{"compound": "tetragonal Ti₂Al₃", "space_group": "P4/m, #83", "system": "(110) surface, slab thickness = 8.9 Å", "method": "PET-OMat-S (machine-learned potential)", "surface formation energy [J/m²]": 2.1}
{"compound": "orthorhombic yttrium(III) selenide", "space_group": "Fddd, #70", "system": "(001) surface, slab thickness = 18.1 Å", "method": "DFT-LDA", "IP [eV]": 5.4}
{"compound": "tetragonal YPtAg₂", "space_group": "I4/mmm, #139", "system": "neutral missing Ag atom (VAg), supercell of 36 atoms", "method": "r2SCAN+D3(BJ)-ATM+SOC", "N(E) within ~0.4 eV of EF [states/eV per atom]": 0.304}
{"compound": "LaSc5Al4", "space_group": "P4/mmm", "system": "Y substituting for La, 1 in 4", "method": "optB88-vdW", "remark": "doubtful: it includes the strain energy of another functional's geometry", "ΔE_sub [eV]": -0.1}